Computed values

C2 Ta3 Ti1 in P3m1, trigonal
functional: DFT-r2SCAN
formation energy: -0.7 eV/atom

Ba1 Ga1 Rh1 in P4/nmm, tetragonal
functional: MACE-MPA-0 (machine-learned potential)
remark: doubtful: it relaxed to a cell whose proportions differ from the given one's by over 8%
formation energy: -0.6 eV/atom

La3 Sn2 Zn2 in Immm, orthorhombic
functional: AM05
formation energy: -0.6 eV/atom

Bi1 Cl6 Li2 Na1 in R3, rhombohedral
functional: AM05
formation energy: -1.4 eV/atom